formula	space group	method	remark	formation energy [eV per atom]
Ba3LaN4	I4/mmm	r2SCAN	doubtful	-0.5
tetragonal Cr8Al3C	P422, tetragonal	LDA	doubtful: it includes the strain energy of another functional's geometry	0.3
tetragonal HfZr4Zn	P4/mmm, tetragonal	r2SCAN	-	-0.1
VNb5N3	Cm	optB88-vdW	doubtful: it includes the strain energy of another functional's geometry	-1.1